DFT results

Formula & Space group & Case & Theory & Density of states N(E) averaged over approximately E$_F$ ± 0.4 eV [states/eV per atom] \\
\hline
PdNF & P-1 & neutral Pd vacancy, 36-atom cell & v2-sregTM & 0.231 \\
hexagonal Ni$_2$Zn$_3$Sn$_2$ & P6$_3$/mmc, #194 & - & r²SCAN+rVV10 & 0.263 \\